First-principles data

orthorhombic Ca2Pt3 (Immm) by r2SCAN meta-GGA → magnetic moment per atom 0.0 μB per atom
PtS-type platinous oxide by HSE06 hybrid DFT → E_form -0.4 eV atom⁻¹; vs observed: formation enthalpy = -71.2 kJ/mol, or -0.369 eV/atom (298 K)